According to ωB97M-V with measured sublimation enthalpies, the reaction Ru(acac)2(CO)2(g) + 3 N2H4(g) → Ru(s) + 6 HCN(g) + 6 CO(g) + 10 H2(g) (acac: acetylacetonate) (remark: this method missed its lab check) has a Δ_rH(298 K) of 10.48 eV.